Simulation summary

According to r²SCAN+SOC, a neutral Au vacancy in Hf4AuGeN2 (P-6m2) (32-atom cell, from the pure elements) has an energy of formation of 2.43 eV.

According to HSE, Ga$_2$Se$_2$Te (I4$_1$md, No. 109) has a theoretical maximum gap around the Fermi energy of 2.618 eV and a theoretical E$_{LUMO}$ − E$_{HOMO}$ of 2.618 eV.

According to PBEsol+D3(BJ), InGa$_3$Al$_8$As$_{12}$ (Cm, No. 8) (remark: doubtful) has an electron effective mass of 0.32 mₑ.

According to LDA, a neutral Al vacancy defect (site 1 of 2) in GaAl$_4$Se$_7$ (Pmn2$_1$, No. 31) (24-atom cell, from the pure elements) (remark: doubtful: it includes the strain energy of another functional's geometry) has an energy of formation of 3.23 eV.

At the HSE level, rock-salt InP (Fm-3m) shows a DOS near E$_F$ (about ±0.4 eV) of 0.408 states/eV per atom.

At the r²SCAN+D3(BJ) level, a sheet of AgP2VS6 (P2/c) (1 layer) (remark: not the ground state) shows an IP of 6.11 eV.

At the GGA-PBEsol level, Ba$_8$SbAs$_3$H$_4$ (I4mm, No. 107) shows a directionally averaged hole effective mass (harmonic mean) of 0.318 mₑ and an energy relative to the composition-weighted average of Ba$_2$SbH and Ba$_2$AsH in their P4/nmm forms of 5.761 meV atom⁻¹.

At the HSE level, a neutral As vacancy defect (site 8 of 8) in ordered In$_{0.625}$Al$_{0.375}$As (Pm, No. 6) (32-atom cell) shows a theoretical maximum gap around the Fermi energy of 0.422 eV and a theoretical E$_{LUMO}$ − E$_{HOMO}$ of 0.000 eV.